Calculated properties

LiHo4Ge4 (Pnma); r2SCAN meta-GGA; g(EF) 0.37 per eV per atom
EuAlSn (P6_3/mmc), 119Sn Mössbauer spectrum; r2SCAN meta-GGA; Sn isomer shift δ (vs. CaSnO3 or SnO2) 1.78 mm/s; quadrupole splitting ΔEQ of Sn 0.66 mm/s; principal component of the electric field gradient at the tin site -7.97 ×10²¹ V/m²; tin electric field gradient (EFG) asymmetry parameter 0.00
ordered Rb0.5Li0.5TlCl4 (R32); r²SCAN+rVV10; ΔHf -1.3 eV per atom
NdCuIn (P-62m); r2SCAN meta-GGA; plasma energy 3.08 eV; RMS Fermi velocity 3.79 ×10⁵ m/s; interconnect figure of merit ρλ 20.7 ×10⁻¹⁶ Ω m²; minimum plasma frequency 2.40 eV; largest principal plasma frequency 4.12 eV; resistivity × MFP along the best axis 11.8 ×10⁻¹⁶ Ω m²
Y2MnO2Se2 (C2/m); r2SCAN meta-GGA; net magnetization 0.0 μ_B/atom
MgMo2O5 (Cmcm); r²SCAN+U shifted to the HSE06 gap; theoretical energy difference ΔE (absorption onset minus band gap) 0.12 eV; direct optical absorption onset E_onset at 10 μm⁻¹ 2.24 eV; direct contribution to the absorption coefficient at 589 nm 3.3 per μm; limiting efficiency of a 0.5-micrometre-thick solar cell based on the direct absorption spectrum 21.2 %
Ba3Zn4Ga4 (Immm); r2SCAN meta-GGA; ρλ product along the least favorable axis 28.0 ×10⁻¹⁶ Ω m²
Fe2VAl (P4/mmm); r2SCAN meta-GGA; principal component of the electric field gradient at the aluminum site -0.94 ×10²¹ V/m²; aluminum electric field gradient (EFG) asymmetry parameter 0.00; abs(CQ) for Al 3.33 MHz; Al NQR frequency ν_NQR (highest line) 0.999 MHz
Cs2Bi2USe6 (C2/m); HSE06 hybrid DFT; theoretical minimum direct band gap 2.46 eV
Fe3Co (P-1); r2SCAN meta-GGA; net magnetization 2.4 μ_B/atom [expt.: Fe3Co (phase not stated): saturation moment per atom 2.5 μB (approximate peak value of Fe-Co alloys near this composition)]
CeCr4Am3O12 (Pm); r²SCAN+U; average volume per atom 11 Å3/atom
Na2CrSb2S6 (C2/m); r2SCAN meta-GGA; ΔHf -0.8 eV per atom